DFT results

compound; space group; functional; result
PdPt5Sb2; Pbam, no. 55; DFT-r2SCAN; "ω_p 3.63 eV; rms electron group velocity at E_F 4.27 ×10⁵ m/s; interconnect figure of merit ρλ 16.7 ×10⁻¹⁶ Ω m²; lowest Drude plasma frequency 3.40 eV; maximum Drude plasma frequency 4.04 eV; resistivity–mean free path product along the best axis 12.4 ×10⁻¹⁶ Ω m²"
BaHfAu2Ga2; P-6m2, no. 187; DFT-r2SCAN; "shear modulus of elasticity 39.4 GPa; Young's modulus E 102 GPa; lateral contraction ratio ν 0.29; volumetric mass density 10.3 g/cm^3; B 78.4 GPa; A^U 0.65"